clean silicon (001) 2×1 surface under an equibiaxial in-plane strain of −1.5%, neutral Ga atom on Si's site, in-plane supercell area 2.29 nm² by r²SCAN+rVV10 (remark: includes a rearrangement of the surface) -> mean length of the Ga atom's bonds to the host (in the second atomic layer) 2.45 Å